Within DFT (r2SCAN), the cesium scandium hafnium nitride CsSc2Hf5N8 in #166 is found to have a ΔEf of -1.83 eV per atom.

the niobium lead telluride Nb5Pb2Te2 in #65 was studied in r²SCAN+rVV10, where its ΔEf equals -0.13 eV per atom.

Within r²SCANh, the cesium silver hafnium telluride CsAgHfTe3 in #63 is found to have a ΔEf of -0.94 eV per atom.

NaSrPaZrO6 in #7 was studied in DFT (r2SCAN), where its ΔEf equals -3.42 eV per atom.

Sr4MgZnPt6F36 in #1 was studied in r²SCAN0, where its ΔEf equals -2.54 eV per atom.

Within DFT (r2SCAN), the hafnium nickel hydride HfNiH3 in #167 is found to have a ΔEf of -0.20 eV per atom.

monoclinic VO2 in #14 (spin-restricted) was studied in DFT (r2SCAN), where its ΔEf equals -2.57 eV per atom. Experimentally, VO2 (P21/c) has a formation enthalpy of -713 kJ/mol (298 K).

gray tin (Sn) was studied in DFT (r2SCAN), where its ΔEf equals 0.00 eV per atom. In experiments on Sn (Fd-3m), the formation enthalpy is -0.5 kcal/mol (gray, 298 K).

HgAs2O6 in #162 was studied in r²SCAN+rVV10, where its ΔEf equals -1.20 eV per atom.

Within rev-vdW-DF2, BiSb2I9Br6Cl18 in #2 is found to have a ΔEf of -0.44 eV per atom.

LuHf2IrGeAs in #59 was studied in DFT (r2SCAN), where its ΔEf equals -1.12 eV per atom.

the platinum sulfide PtS in #131 was studied in r²SCANh, where its ΔEf equals -0.62 eV per atom. Experiment gives it a formation enthalpy of -81.6 kJ/mol (cooperite).

Y2BeSi in Amm2 was studied in DFT (r2SCAN), where its ΔEf equals -0.53 eV per atom.

Within r²SCAN+rVV10, BaCaAl4Si4O16 in P-3 is found to have a ΔEf of -3.29 eV per atom.

PbPd3O4 in Imma was studied in HSEsol, where its ΔEf equals -0.73 eV per atom.

Within DFT (r2SCAN), KCa2La2Fe2TiSbO12 in #2 is found to have a ΔEf of -2.75 eV per atom.

Within DFT (r2SCAN), the lithium lanthanum aluminum oxide LiLa4AlO8 in #65 is found to have a ΔEf of -3.47 eV per atom.

Within DFT (r2SCAN), Co2WN3 in Imm2 is found to have a ΔEf of -0.14 eV per atom.

the titanium niobium nitride Ti3NbN4 in #65 was studied in DFT (r2SCAN), where its ΔEf equals -1.74 eV per atom.

Within DFT (r2SCAN), the copper titanium telluride CuTi5Te10 in #8 is found to have a ΔEf of -0.74 eV per atom.

Ca6La6Ga18GeO6S35 in #1 was studied in hybrid DFT (HSE06), where its ΔEf equals -1.55 eV per atom.

Be2GeCN4 in #82 was studied in DFT (r2SCAN), where its ΔEf equals -0.50 eV per atom.

Ta2OsAl3 in P63/mmc was studied in DFT (r2SCAN), where its ΔEf equals -0.47 eV per atom.

Within DFT (r2SCAN), the lithium nitride LiN3 in #12 is found to have a ΔEf of -0.16 eV per atom. Experimentally, it has a formation enthalpy of 2.6 kcal/mol (298 K).